Computed values

We ran HISS on the H interstitial next to the H interstitial (H_i–H_i) in monoclinic hafnium oxide (M_tot = 1 μ_B at q = -1, M_tot = 0 μ_B at q = -2, metastable state at q = -2) (remark: one charge is never the lowest (negative U); the pair isn't bound at some charges; such values missed their lab check) and found that its vertical photoionization energy (electron release from charge -2) is 4.95 eV.
We ran rev-vdW-DF2 on W in place of one N atom 4.8 Å below the N-terminated ε-TaN(10-11) surface (W relaxes off the site) (remark: metastable, as a structure with a displaced host atom lies over 1 eV lower) and found that its height of W above the clean surface's top atoms is -4.32 Å, its displacement of W from the lattice site is 0.92 Å, its distance from W to the nearest N is 2.29 Å, its distance from W to the nearest Ta is 2.30 Å, its Bader charge of W is -0.41 e and its largest displacement of a host atom is 0.72 Å.
We ran r²SCAN+rVV10 on the ligand transfer F* + Sn(acac)2 → acac* + SnF(acac), which hands acac to a top Al atom (originally bonded to 4 F and 2 O) on AlOF in the amorphous phase (A = 1.39 nm² per surface cell) (remark: one site of one small amorphous model; the product has a lower form; the starting site has a lower form) and found that its zero-point correction to the reaction energy (from the separated reactants to the separated products) is -0.01 eV.
When a C atom (in C5HF6O2; bonded to O and 2 C, and to O of the surface) of reacted hexafluoroacetylacetone (enol) (split into C5HF6O2 (on Ga and O) and H (on O)) on beta-Ga2O3 (010) (clean surface) (adsorbate coverage of 0.73 per nm²) is calculated with r²SCAN ΔSCF on r²SCAN+rVV10 geometries (remark: its lab check passed, but had no case like this; the surface is metastable, as it has a lower form; other products may be lower), the core-level C 1s binding energy (from the vacuum level of the adsorbate-free surface, calibrated to one measured line) is 294.20 eV.
When the gas-phase dissociative electron attachment e⁻ + HfH(vinyl)3 → HfH(vinyl)2⁻ (rearranged) + C2H3 is calculated with CCSD(T)//ωB97X-D3(BJ) (remark: not checked against measurements), the thermochemical threshold energy at 0 K is 2.99 eV.
We ran PW6B95-D3(BJ)//ωB97X-D3(BJ) on the gas-phase silylation Ni(tmeda)Cl2 + Si2H6 → Ni(tmeda)(SiH3)Cl + SiH3Cl (tmeda: tetramethylethylenediamine) (remark: not checked against measurements) and found that its activation enthalpy at 298 K (from separated reactants, triplet path) is 95.4 kJ/mol.
When outward hydrogen transport at the (0001)-oriented ruthenium surface (H_sub → H_ads between lowest-energy sites, starting depth ≤ 2.15 Å, weakest-bound of 9 adatoms per cell (15.7 nm⁻²), the rest coadsorbed) is calculated with RPBE on rescaled rev-vdW-DF2 geometries (remark: not checked against measurements), the overall barrier (without zero-point energy) is 0.06 eV.
When interstitial H near the interface of amorphous SiO2 on amorphous InGaZnO4 (0.3 Å into the amorphous SiO2 from interface 2, bonded to 1 O at charge +1, bonded to 1 In + 1 Zn at charge -1) is calculated with hybrid DFT (HSE06) (remark: one site in one model; one charge is only metastable; its depth differs with its charge; this method missed its lab check; includes rebonding), the mass-weighted displacement ΔQ between the charge states (+1/-1) is 12.7 amu^½ Å.
When the gas-phase protolysis Pt(CH3)3Cp + HCl → Pt(CH3)2CpCl + CH4 is calculated with transition-state theory with Eckart tunneling on ωB97M-V//ωB97X-D3(BJ) (remark: this method missed its lab check on rates), the log10 of the rate constant in cm³ molecule⁻¹ s⁻¹ (100 °C, high-pressure limit) is -31.4, the log10 of the rate constant in cm³ molecule⁻¹ s⁻¹ (200 °C, high-pressure limit) is -27.8, the log10 of the rate constant in cm³ molecule⁻¹ s⁻¹ (300 °C, high-pressure limit) is -25.4 and the log10 of the rate constant in cm³ molecule⁻¹ s⁻¹ (400 °C, high-pressure limit) is -23.6.
We ran LAK on r²SCAN geometries on an O atom (bonded to 1 In and 2 Ga at 1.82 to 2.07 Å) in amorphous mixed oxide of indium, gallium and zinc in the atomic proportions 1:4:1 (sample 1, generated by quenching, no defect introduced) (remark: such values missed their lab check; a learned potential made the glass) and found that its quadrupole coupling C_Q of ¹⁷O is 6.04 MHz.
When the reaction MoOCl4(g) + CO(g) → Mo(s) + CO2(g) + 2 Cl2(g) is calculated with ωB97M(2) with measured sublimation enthalpies (remark: the same calculation in ωB97M-V missed its lab check), the reaction enthalpy at 298 K is 3.15 eV.
We ran LAK on r²SCAN geometries on an O atom (bonded to 2 In, 1 Ga and 1 Zn; 2.78 Å from the defect) at interstitial H (charge -1; as a hydroxyl; nearest metals Zn at 2.4 Å, Zn at 2.5 Å, Ga at 2.5 Å, Ga at 2.5 Å and In at 2.8 Å) in non-crystalline InGaZnO4 (remark: such values missed their lab check; a learned potential made the glass; metals trap two of the electrons, and in HSE06 such forms are almost never as stable as charge +1; the sign means little, as η is near 1) and found that its quadrupole coupling C_Q of ¹⁷O is 1.77 MHz.
We ran DFT (r2SCAN) on Ru2Al3 (I4/mmm) (Os2Al3-type structure, in tension along [100], other stresses relaxed) and found that its Young's modulus (at small strain) is 280 GPa.
When the gas-phase reaction Al(CH3CH(CH3)O)(N(CH3)2)2 → Al(N(CH3)2)2(CH3CHO) + CH3 is calculated with optB88-vdW//PBE0-D3(BJ) (remark: not checked against measurements), the reaction enthalpy at 298 K is 336.7 kJ/mol.
We ran r²SCAN ΔSCF on r²SCAN+rVV10 geometries on an O atom (in C2H6InO3; bonded to C, O and In) of the adsorbed product of the step O-InMe2* + O3 → O-InMe(OOOMe)* (earlier: InMe3 binds at O-H and loses Me as CH4) on (101) face of alpha-cristobalite SiO2 carrying 4.9 hydroxyls per square nanometre as single silanols (adsorbate coverage of 0.61 per nm²) (remark: not checked against measurements; the product may have lower forms) and found that its core-level O 1s binding-energy shift (relative to O bonded to O in gaseous O3) is -2.27 eV, its initial-state part of the O 1s shift (relative to O bonded to O in gaseous O3) is -0.49 eV and its final-state (screening) part of the O 1s shift (relative to O bonded to O in gaseous O3) is -1.78 eV.
We ran HISS on defect complex of an oxygen vacancy and an added hydrogen atom near the a-Al2O3/a-InGaZn4O7 heterointerface (0.7 angstroms inside the Al2O3 (amorphous) from interface 1) (remark: one site in one model; includes a wider rearrangement of the stack; a lower structure may be missing; the passivant doesn't stay bonded at the defect; its depth differs with its charge; not checked against measurements) and found that its passivation reaction energy (negative if exothermic) exchanging atoms with H2 molecules (Fermi level at mid-gap of amorphous InGaZn4O7) is -2.15 eV.
When the reaction AlH(Cp)* → AlH* + (Cp)* on Al-terminated Al3Ti(110) is calculated with harmonic transition-state theory on r²SCAN+rVV10//rev-vdW-DF2 (remark: the same calculation in rev-vdW-DF2 missed its lab check on barriers; the saddle has no imaginary mode on a rigid slab), the log10 of the forward rate constant in s⁻¹ (200 °C) is 6.0, the log10 of the forward rate constant in s⁻¹ (300 °C) is 7.2, the log10 of the forward rate constant in s⁻¹ (400 °C) is 8.1 and the log10 of the backward rate constant in s⁻¹ (300 °C, per site at unit coverages) is 10.5.
When Al3Sc (scandium trialuminide) (Pm-3m, No. 221) (L12 structure, in shear on (111) along [11-2], other stresses relaxed) is calculated with DFT-PBEsol (remark: the same calculation in r2SCAN missed its lab check), the ideal shear strength (first peak of the true stress) is 6.72 GPa.
When the reaction Ni(PF3)* → Ni* + PF3* on Ni-terminated δ-Ni2Si(100) (axes b < a < c) is calculated with RPBE//rev-vdW-DF2, the activation barrier from the adsorbed reactant is 0.79 eV.
We ran transition-state theory on r²SCAN+rVV10 on the reaction HfCp(NMe2)3 → C11H22HfN3* + H* (by C-H scission; HfCp(NMe2)3 = (cyclopentadienyl)tris(dimethylamido)hafnium) at a full inhibitor layer of benzenethiol (bound by PhSH → C6H5S* + ½ H2; 5.4 per nm²) on bare Cu(111) (1.48 nm² cell, gas at 10 Pa) (remark: not checked against measurements; a surface atom is drawn up, over an unknown barrier; from a constrained structure, not a true saddle; its electronic state is in doubt; the final products' energy is unknown; with estimated vibrations) and found that its log10 of the net rate per site in s⁻¹, ignoring competing reactions (150 °C) is -40.5, its log10 of the net rate per site in s⁻¹, ignoring competing reactions (250 °C) is -33.3 and its log10 of the net rate per site in s⁻¹, ignoring competing reactions (350 °C) is -28.3.
When Ni vacancy at the (112) antiphase boundary in NiAl (nickel monoaluminide) (Pm-3m, No. 221) (R = 1/2[11-1]) is calculated with DFT (r2SCAN), the relaxation volume (far from the fault) is -2.8 Å³.
We ran r²SCAN+rVV10 on a free-standing (101) film of 5 cation layers cut from tetragonal (P42/nmc) Hf0.5Zr0.5O2 (indexed on a 3.6 × 3.6 × 5.2 Å cell, Hf and Zr in alternate planes, with 2 × (O replaced by NH) on each face per 45 Å² cell) (remark: not checked against measurements; sensitive to the arrangement of H) and found that its mean bond length of NH bound to 3 cations (at the face with the higher vacuum level) is 2.33 Å, its mean Bader charge of NH bound to 3 cations (at the face with the higher vacuum level) is -1.24 e, its mean bond length of O bound to 3 cations (at the face with the higher vacuum level) is 2.20 Å, its mean Bader charge of O bound to 3 cations (at the face with the higher vacuum level) is -1.35 e, its mean bond length of O bound to 4 cations (at the face with the higher vacuum level) is 2.21 Å and its mean Bader charge of O bound to 4 cations (at the face with the higher vacuum level) is -1.34 e.
We ran vdW-DF2 on (2,4-dimethylpentadienyl)(ethylcyclopentadienyl)ruthenium adsorbed on bare β-Mo2N(001) (adsorbed as the whole molecule, 0.69 per square nanometre) (remark: partly dissociated, with a bond stretched by over 18%; the surface is metastable, as it has a lower form) and found that its shortest bond from adsorbate Ru to surface Mo is 2.37 Å.
We ran scalar-relativistic CCSD(T) on an isolated Li⁰–Re⁰ atom pair (lowest-energy state found, with respect to the isolated atoms) (remark: not checked against measurements) and found that its interaction energy (0.125 Å apart) is 9387.3 eV, its interaction energy (0.15 Å apart) is 6685.6 eV, its interaction energy (0.2 Å apart) is 3689.4 eV, its interaction energy (0.25 Å apart) is 2238.3 eV, its interaction energy (0.3 Å apart) is 1461.7 eV and its interaction energy (0.35 Å apart) is 1000.1 eV.